DFT results

Task: estimate the r2SCAN+SOC result for holes in ScAl(BO3)2 [R-3].
Answer: highest power factor over relaxation time (300 K) 21 ×10¹⁰ W/(m K² s), highest power factor over relaxation time (600 K) 49 ×10¹⁰ W/(m K² s) and highest power factor over relaxation time (900 K) 58 ×10¹⁰ W/(m K² s)

Task: estimate the HSE06+SOC result for p-type transport in chalcopyrite CdSnAs2.
Answer: highest power factor over relaxation time (with a coefficient of at least 100 microvolt per K, 300 K) 5.1 ×10¹⁰ W/(m K² s) and highest power factor over relaxation time (with a coefficient of at least 100 microvolt per K, 600 K) 24 ×10¹⁰ W/(m K² s)